rev-vdW-DF2 predicts that SiCH3 adsorbed on the Cu(111) surface has a net Bader charge on the adsorbate of 0.38 e, a work function change on adsorption (one adsorbate per 0.9 nm²) of -0.61 eV and a highest harmonic wavenumber of the adsorbate of 3028 cm-1.
r²SCAN+rVV10 predicts that the reaction SiH3Cl(g) → SiH2Cl* + H* (dissociative adsorption; SiH2Cl goes to the Si rest atom and H to the Si adatom) at an adatom and the nearest rest atom (bare Si and bare Si) on clean Si(111)-2×2 with adatoms (1.54 nm² cell) (remark: not checked against measurements) has an adsorption energy before reaction (negative if bound) of -0.36 eV and a reaction energy (from the separated reactants to the product) of -2.00 eV.